Computed values

When an antimony vacancy (V_Sb) in TiScSbO6 (P-31c) is calculated with r2SCAN with HSE06 band edges, the transition level above valence band (-2/-3) is 2.00 eV, the transition level below conduction band (-2/-3) is 2.44 eV, the transition level above valence band (-3/-5) is 2.21 eV and the transition level below conduction band (-3/-5) is 2.22 eV.

When V on Sc's site in ScVO4 (Cmcm) is calculated with r2SCAN with HSE06 band edges (remark: further charges may be stable), the zero phonon line (hole capture at charge 0) is 2.66 eV, the relaxation energy (hole capture at charge 0) is 0.72 eV, the mean phonon energy (hole capture at charge 0) is 93 meV, the lower bound on the Huang Rhys factor (hole capture at charge 0) is 7.7, the classical barrier to nonradiative capture (hole capture at charge 0) is 1.32 eV and the emission peak if radiative (hole capture at charge 0) is 1.95 eV.

When interstitial Ge in chalcopyrite CdGeP2 (I-42d) is calculated with r2SCAN with HSE06 band edges (remark: further charges may be stable), the zero phonon line (electron capture at charge +1) is 0.86 eV, the relaxation energy (electron capture at charge +1) is 0.19 eV, the mean phonon energy (electron capture at charge +1) is 25 meV, the classical barrier to nonradiative capture (electron capture at charge +1) is 0.58 eV, the emission peak if radiative (electron capture at charge +1) is 0.67 eV and the emission width at 300 K (electron capture at charge +1) is 0.24 eV.

We ran HSE06 on the nitrogen–gallium complex (N_O–Ga_In) in bixbyite indium(III) oxide and found that its transition level above valence band (+3/+2) is 1.21 eV, its transition level below conduction band (+3/+2) is 1.39 eV, its transition level above valence band (+2/+1) is 1.93 eV, its transition level below conduction band (+2/+1) is 0.68 eV, its transition level above valence band (+1/0) is 1.95 eV and its transition level below conduction band (+1/0) is 0.66 eV.